First-principles data

crystal  system  functional  remark  result
clean Cu(111)  reaction [C4H9S]* + Hf(OtBu)4 → OtBu* + [C4H9S]Hf(OtBu)3* (Hf(OtBu)4 = tetrakis(tert-butoxo)hafnium) at a full inhibitor layer of butanethiol (bound by BuSH → C4H9S* + ½ H2; 6.1 per nm²), 1.48 nm² supercell  r²SCAN+rVV10  a surface atom is drawn up, over an unknown barrier; an inhibitor lifts off the surface, over an unknown barrier; an unconfirmed saddle  TS bond length of the reacting Hf–S pair 2.65 Å; TS bond length of the reacting Hf–O pair 3.00 Å; TS bond length of the reacting O–Cu pair 1.80 Å
clean Ru(0001)  reaction [CH3S]* + HfCp(NMe2)3 → NMe2* + [CH3S]Hf(C5H5)(NMe2)2 (HfCp(NMe2)3 = (cyclopentadienyl)tris(dimethylamido)hafnium) at a full inhibitor layer of methanethiol (bound by MeSH → CH3S* + ½ H2; 6.3 per nm²), less one molecule per cell,, 1.57 nm² supercell  r²SCAN+rVV10  an unconfirmed saddle  TS bond length of the reacting Hf–S pair 2.80 Å; TS bond length of the reacting Hf–N pair 3.03 Å; TS bond length of the reacting N–Ru pair 2.11 Å